DFT results

PBEsol gives the point defect Zr_Lu in lutetium polonide (No. 225) (on 1 of 16 sublattice sites) a DOS within ~0.4 eV of EF of 0.725 states/eV per atom. HSE06 predicts that dicesium cerium hexachloride (No. 225) has a calculated smallest direct gap of 3.513 eV. LDA predicts that the point defect Te_Se (site 1 of 2) in 4Hb-tantalum(IV) selenide (on 1 of 24 sublattice sites) (remark: doubtful: it includes the strain energy of another functional's geometry) has a substitution energy E_sub of 0.74 eV. TASK gives a neutral La interstitial in LaHf2Ir2 (I4/mmm) (25-atom cell) a DOS within ~0.4 eV of EF of 0.616 states/eV per atom. r2SCAN predicts that Ga substituting for Sn in Ba2Zn2GeSn (P-6m2) (1 in 4) (remark: doubtful: the average over energy may be far from the value at the Fermi level itself, and can even change the other way) has a DOS within ~0.4 eV of EF of 0.344 states/eV per atom. PBEsol gives the point defect Pd_Ni in CoNi₂CuAl₄ (No. 166) (on 1 of 8 sublattice sites) a substitution energy E_sub of -0.25 eV. r2SCAN predicts that the point defect W_Sc in hexagonal delafossite ScCuO₂ (25% W doping) has an a-axis lattice constant of 3.108 Å, a c of 11.81 Å, a mean dopant–neighbour distance over the 6 closest atoms of 2.179 Å and a ΔV/V (per-atom volumes) of -3.709 %. PBEsol gives ordered Ga₀.₇₅Al₀.₂₅P (No. 20) a calculated largest energy gap near the Fermi level of 1.468 eV and a calculated E_gap (HOMO-LUMO) of 1.468 eV. PBEsol predicts that the neutral point defect V_Mo (site 1 of 3) in Zr₂TiMo₃N₆ (No. 149) (vs. pure elements, 36 atoms/cell) has a formation energy E_f of 1.93 eV. r2SCAN predicts that a (101̄0)-oriented Ru₅Rh surface (No. 155) (thickness t = 8.1 Å) has an average distance from each atom to its closest neighbor of 2.567 Å, a film thickness measured between the outermost atomic centers of 6.679 Å and a shortest nearest-neighbor distance of 2.545 Å. r2SCAN gives WHg₂TlF₆ (No. 71) a DOS within ~0.4 eV of EF of 0.828 states/eV per atom. HSE06 gives a neutral Y vacancy in YZrSb (I4/mmm) (30-atom cell, from the pure elements) (remark: doubtful: it includes the strain energy of another functional's geometry) a formation energy E_f of 2.95 eV. LDA gives the point defect P_Te (next to 6 Sn) in PbSnSeTe (No. 166) (on 1 of 8 sublattice sites) (remark: doubtful: it includes the strain energy of another functional's geometry) a substitution energy E_sub of 1.20 eV. PBEsol predicts that the point defect Cd_Al in Sr₃AlO₄F (No. 140) (on 1 of 4 sublattice sites) has a cell spin magnetic moment of 1 Bohr magnetons and a max. atomic spin moment ms of 0.122 Bohr magnetons. r²SCAN+SOC gives a neutral Hf vacancy (site 2 of 2) in Hf3Ti2C5 (Immm) (30-atom cell) a DOS within ~0.4 eV of EF of 0.255 states/eV per atom. HSE06 gives Hf₂Zr₃TiFeSe₂ (No. 8) (remark: doubtful: it includes the strain energy of another functional's geometry) a ΔEf of -0.52 eV per atom.